formula, symmetry, system, theory, remark, ΔEf [eV per atom], experimental value
intermetallic NbNi2Al3, #123, -, DFT-LDA, -, -0.58, -
intermetallic Co2Pd2Ni3, #44, -, PET-OMat-S (machine-learned potential), -, 0.04, -
HfMo3Se2Te6, #156, -, r2SCAN+rVV10, -, -0.52, -
CO2, #9, -, RPA@r2SCAN, -, -0.85, -
strontium scandium silver telluride (SrScAgTe3), #12, -, MACE-MPA-0+D3(BJ) (machine-learned potential), -, -1.08, -
MgHgSi2P4, I-4, -, r2SCAN meta-GGA, doubtful: it includes the strain energy of another functional's geometry, -0.32, -
FeRu3, I4/mmm, -, SevenNet-l3i5 (machine-learned potential), not the ground state, 0.16, -
Ca2NbN3, C2/c, -, DFT (PBEsol), -, -1.25, -
CaAlBSnO6, #146, -, r2SCAN meta-GGA, doubtful: it includes the strain energy of another functional's geometry, -2.61, -
barium gold nitride (Ba2AuN), #160, -, r2SCAN meta-GGA, -, -0.71, -
V2RhS4Se2, P3m1, -, rMS-RPBEl, doubtful: it includes the strain energy of another functional's geometry, -0.51, -
Ni8CuAu3, P-6m2, -, DFT (PBEsol), -, 0.22, -
intermetallic BaAuZn2Pb, #107, -, r2SCAN meta-GGA, -, -0.45, -
scandium titanium nitride (Sc2TiN3), #164, -, DFT-LDA, doubtful: it includes the strain energy of another functional's geometry, -2.54, -
C20H12Br2N4O4, Cc, -, PBEsol+D3, doubtful: it includes the strain energy of another functional's geometry, -0.10, -
Ga3BN2Sb2, #6, -, MACE-MPA-0 (machine-learned potential), doubtful: it includes the strain energy of another functional's geometry, -0.11, -
ZnGaSiN3, #9, -, DFT-LDA, -, -0.95, -
ZnS, P42/mnm, -, BEEF-vdW, -, -0.83, ZnS (phase not stated): formation enthalpy = -206 kJ/mol (298 K)
titanium tantalum germanide (TiTaGe), #139, -, SevenNet-0 (machine-learned potential), -, -0.47, -
GeSnO3, #221, -, HSE06 hybrid DFT, -, -0.96, -
sodium lithium manganese hydride (Na2LiMnH6), #164, -, MACE-MPA-0 (machine-learned potential), -, -0.22, -
intermetallic Zr4Al, #139, -, revTPSS, doubtful: it includes the strain energy of another functional's geometry, -0.15, -
Hf2CoIn, P4/mmm, spins ferromagnetic, HSE06 hybrid DFT, doubtful: it includes the strain energy of another functional's geometry, -0.28, -
Fe2Se3O12, #14, -, r2SCAN+rVV10, not the ground state, -0.96, -